First-principles data

Within r²SCAN+rVV10, the reaction O-H* + Ti(NMe2)4 → O-Ti(NMe2)3* + HNMe2 (first ligand exchange) on hydroxylated bixbyite In2O3(111), with 3.4 bridging OH per nm² (1.78 nm² cell) (remark: other bonds change too) is found to have a H-N distance at the transition state (a bond that the reaction forms) of 1.52 Å, a Ti-O distance at the transition state (a bond that the reaction forms) of 2.00 Å, a O-H distance at the transition state (a bond that the reaction breaks) of 1.08 Å, a Ti-N distance at the transition state (a bond that the reaction breaks) of 2.13 Å and a lower bound on the transition state's imaginary frequency of 363 cm-1.

Within r²SCAN+rVV10, the reaction O-Sn(iPr)(NMe2)2* + H2O → O-Sn(iPr)(NMe2)(OH)* + HNMe2 (co-reactant's ligand exchange; following O-H* + Sn(iPr)(NMe2)3 → O-Sn(iPr)(NMe2)2* + HNMe2; the grafted Sn is bonded to one O of the surface) on rutile SnO$_{2}$(110), hydroxylated with 4.7 terminal OH/nm² and 4.7 bridging OH/nm² (1.29 nm² slab cell) (remark: sensitive to the slab's thickness) is found to have a H-N distance at the transition state (a bond that the reaction forms) of 1.31 Å, a Sn-O distance at the transition state (a bond that the reaction forms) of 2.38 Å, a O-H distance at the transition state (a bond that the reaction breaks) of 1.20 Å, a Sn-N distance at the transition state (a bond that the reaction breaks) of 2.15 Å and a lower bound on the transition state's imaginary frequency of 849 cm-1.

Within r²SCAN+rVV10, the reaction In-O-H* + SiMe3(NMe2) → In-O-SiMe3* + HNMe2 (next cycle's ligand exchange; following O-H* + InMe3 → O-InMe2* + CH4 and then O-InMe2* + H2O → O-InMe(OH)* + CH4 and then O-InMe(OH)* + H2O → O-In(OH)2* + CH4; the grafted In is bonded to one O and one OH of the surface) on α-cristobalite SiO2(101) with 4.9 single silanols per nm² (1.63 nm² cell) (remark: the saddle covers only a later part of the step; the starting surface has a lower form) is found to have a H-N distance at the transition state (a bond that the reaction forms) of 1.03 Å, a Si-O distance at the transition state (a bond that the reaction forms) of 1.86 Å, a H-O distance at the transition state (a bond that the reaction forms) of 1.13 Å, a O-H distance at the transition state (a bond that the reaction breaks, shorter of two) of 1.29 Å, a O-H distance at the transition state (a bond that the reaction breaks, longer of two) of 1.87 Å and a Si-N distance at the transition state (a bond that the reaction breaks) of 2.00 Å.